Computed values

tetragonal Fe6PtNi (P4/mmm) / LDA / net spin moment 2.10 μB/atom
rhombohedral CdTiN2 (R-3m), +1.6% (0001) biaxial strain / PET-OMat-S (machine-learned potential) / mean atomic volume 11.8 Å^3/atom
orthorhombic Zr3WRu2Si3 (Amm2), +1% (100) biaxial strain / PBEsol / maximum first-shell bond length around ruthenium 3.031 Å / perpendicular strain ε⊥ along the (100) normal -1.107 %
NaLiCu2O4 (P-1) / MACE-MPA-0 (machine-learned potential) / formation energy per atom -1.16 eV per atom
tetragonal PbTiO3 (P4mm), +1.2% biaxial strain in the (100) plane / GW (G0W0 from PBE) / computed direct gap Eg,dir 3.881 eV
hexagonal Li3Bi (lithium bismuthide) (P63/mmc), uniaxial [11-20] strain of +2.4%, laterally clamped / GW (G0W0 from PBE) / computed direct gap Eg,dir 1.389 eV
MoAlB MAB phase (Cmcm), at 15 GPa / r2SCAN / density of electronic states g(E) within roughly 0.2 eV on either side of the Fermi level 0.203 states/eV per atom
FeB-type titanium monosilicide (Pnma), -1.5% uniaxial deformation along [100] / PBEsol / computed energy band gap 0.00 eV [lab value: unstrained TiSi (Pnma): band gap 0 eV (metallic, no gap)]
CoAu2Ag (C2/m) / EAM (force field) / mean atomic volume 15.5 Å^3/atom
4H-silicon carbide, +1.5% biaxial strain in (0001), no Poisson relaxation / Vashishta (force field) / energy relative to the unstrained structure 7.463 meV atom⁻¹ / mean in-plane stress (negative in compression) 7.308 GPa
hexagonal Mg2In2O5 (P63/mmc), -1% (11-20) biaxial strain / PBE / mean atomic volume 13.3 Å^3/atom
orthorhombic Pb2ZrGeO6 (Amm2), -2.4% (100) biaxial strain / PBEsol / mean atomic volume 13.1 Å^3/atom